DFT results

monoclinic K₃Tm(PO₄)₂ (No. 11)
functional: DFT-r2SCAN
band center of the strongest IR absorption: 1012 cm^-1
intensity of the strongest infrared line: 1853 km/mol
sum of IR intensities: 8070 km/mol
wavenumber of the highest-lying longitudinal polar phonon: 1136 cm^-1

tetragonal Ca₂PtN₂ (calcium platinum nitride) (No. 139), T/K = 300
functional: DFT-r2SCAN
a-axis κph within one 100 nm crystallite: 5.1 W m⁻¹ K⁻¹
intragrain lattice thermal conductivity along b for a grain size of 100 nm: 5.1 W m⁻¹ K⁻¹
intragrain lattice thermal conductivity along c for a grain size of 100 nm: 6.4 W m⁻¹ K⁻¹

rhombohedral Ba₆Ru₂ON₆ (No. 148)
functional: PBEsol+U
wavenumber of the highest-lying longitudinal polar phonon: 752 cm^-1

K2B6H6 (Fm-3m), holes
functional: r²SCAN + spin-orbit coupling
remark: The holes are so heavy that they may hop rather than move in bands, which the calculation assumes
absolute Seebeck coefficient S(T = 600 K) at doping level N = 1e+18 cm⁻³: 862 μV/K
absolute Seebeck coefficient S(T = 600 K) at doping level N = 1e+19 cm⁻³: 664 μV/K
absolute Seebeck coefficient S(T = 600 K) at doping level N = 1e+20 cm⁻³: 466 μV/K
absolute Seebeck coefficient S(T = 600 K) at doping level N = 1e+21 cm⁻³: 267 μV/K

monoclinic C₆H₁₀CdCl₄N₂ (No. 14), electrons as charge carriers
functional: r²SCAN + spin-orbit coupling
absolute Seebeck coefficient S(T = 900 K) at doping level N = 1e+18 cm⁻³: -656 μV/K
absolute Seebeck coefficient S(T = 900 K) at doping level N = 1e+19 cm⁻³: -458 μV/K
absolute Seebeck coefficient S(T = 900 K) at doping level N = 1e+20 cm⁻³: -262 μV/K
absolute Seebeck coefficient S(T = 900 K) at doping level N = 1e+21 cm⁻³: -85 μV/K

monoclinic Ba₂YAlO₅ (barium yttrium aluminum oxide) (No. 14)
functional: DFT-r2SCAN
specific heat at constant volume at 298 K: 0.386 kJ/(kg K)

ZrCuSiAs-type LaZnAsO, T/K = 600
functional: DFT-r2SCAN
median speed of heat-carrying phonons along the lowest-κ direction: 1.8 km/s
median lifetime of phonons carrying heat along the worst-conducting direction: 20 ps

monoclinic La₂B₈O₁₅ (No. 13)
functional: DFT-r2SCAN
vibrational contribution to the free energy at 50 K: 117 meV per atom
vibrational contribution to the free energy at 100 K: 117 meV per atom
vibrational contribution to the free energy at 200 K: 113 meV per atom
vibrational contribution to the free energy at 298 K: 104 meV per atom
vibrational contribution to the free energy at 600 K: 52 meV per atom
vibrational contribution to the free energy at 1000 K: -64 meV per atom

rhombohedral Ba₃AgSbO₆ (No. 167)
functional: DFT-r2SCAN
band center of the strongest IR absorption: 336 cm^-1
intensity of the strongest infrared line: 1695 km/mol
sum of IR intensities: 7052 km/mol
wavenumber of the highest-lying longitudinal polar phonon: 590 cm^-1

hexagonal Mg₃(BO₃)F₃ (No. 176)
functional: DFT-r2SCAN
formation energy from the elements: -3.34 eV/atom

Ag2CdSnSe3S (Cm), electrons
functional: r²SCAN + spin-orbit coupling
remark: The undoped crystal's own electrons and holes change the coefficient by 10 μV/K or more up to 10¹⁸ per cm³ at 600 K and up to 10¹⁹ at 900 K, and the second set's often at heavier doping and lower temperature too. Those values hang on the gap, and on giving electrons and holes the same relaxation time. r2SCAN usually makes a gap too narrow. HSE06 gives these bands a gap of 0.81 eV
highest power factor normalised by the relaxation time at 900 K with a Seebeck coefficient of magnitude no less than 100 microvolts per K: 5.3 ×10¹⁰ W/(m K² s)

tetragonal Pt₅InAs (platinum indium arsenide) (No. 123)
functional: r²SCAN + spin-orbit coupling
remark: The undoped crystal's own electrons and holes change the coefficient by 10 μV/K or more up to 10²⁰ per cm³ at 300 K, up to 10²¹ at 600 K and up to 10²¹ at 900 K, and the second set's often at heavier doping and lower temperature too. Those values, of which some even have their sign reversed, hang on the overlap, and on giving electrons and holes the same relaxation time. r2SCAN can close a real gap. HSE06 gives these bands no gap
σaa/τ at zero doping and T = 300 K: 140 ×10¹⁸ per Ω m s
σaa/τ at zero doping and T = 600 K: 150 ×10¹⁸ per Ω m s
σaa/τ at zero doping and T = 900 K: 160 ×10¹⁸ per Ω m s
σc/τ (undoped, 300 K): 220 ×10¹⁸ per Ω m s
σc/τ (undoped, 600 K): 220 ×10¹⁸ per Ω m s
σc/τ (undoped, 900 K): 230 ×10¹⁸ per Ω m s